Simulation summary

| compound | space group | case | theory | formation energy E_f [eV] |
|---|---|---|---|---|
| HfTi2N3 | P-3m1 | neutral Ti vacancy, 24-atom supercell, elemental reference states | PBE | 3.09 |